DFT results

Ag2NiGeS4 (space group P1, triclinic) by r²SCAN and PBEsol+U (remark: signs depend on the cell's orientation) -> piezoelectric stress coefficient e21 -0.07 C/m2, piezoelectric stress coefficient e22 -0.04 C/m2, piezoelectric stress coefficient e23 0.09 C/m2, piezoelectric stress coefficient e24 0.06 C/m2, piezoelectric stress coefficient e25 0.30 C/m2, piezoelectric stress coefficient e26 0.01 C/m2
CIPS (CuInP2S6) (space group Cc, monoclinic) by r²SCAN+rVV10 and r²SCAN (remark: signs depend on the cell's orientation) -> piezoelectric stress coefficient e11 0.15 C/m2, piezoelectric stress coefficient e12 -0.13 C/m2, piezoelectric stress coefficient e13 0.04 C/m2, piezoelectric stress coefficient e15 0.06 C/m2, piezoelectric stress coefficient e24 0.05 C/m2, piezoelectric stress coefficient e26 -0.15 C/m2
Zn2(BO3)(OH) (space group P2_1, monoclinic) by r²SCAN (remark: signs depend on the cell's orientation) -> piezoelectric stress coefficient e14 0.16 C/m2, piezoelectric stress coefficient e16 0.02 C/m2, piezoelectric stress coefficient e21 -0.15 C/m2, piezoelectric stress coefficient e22 -0.78 C/m2, piezoelectric stress coefficient e23 -0.18 C/m2, piezoelectric stress coefficient e25 0.05 C/m2
Lu2MoO6 (space group I-42m) by r²SCAN (remark: signs depend on the cell's orientation) -> piezoelectric stress coefficient e14 -0.31 C/m2, piezoelectric stress coefficient e36 -0.15 C/m2